First-principles data

## wurtzite GaSb (10-10) surface [P63mc], film thickness 11.4 Å
PET-OMat-S+D3(BJ) (machine-learned potential) results
surface energy: 0.6 J/m²

## Li3N-type Na3N (11-20) surface, film thickness 6.6 Å
RPBE+D3 results
remark: doubtful: it includes the strain energy of another functional's geometry
surface energy: 0.6 J/m²

## Al2Ru (110) surface [I4/mmm], film thickness 13.3 Å
PET-MAD-S 1.6 (machine-learned potential) results
surface energy: 1.9 J/m²

## Cu3Se2 (100) surface [P-421m], film thickness 12.5 Å
DFT-PBEsol results
surface energy: 1.1 J/m²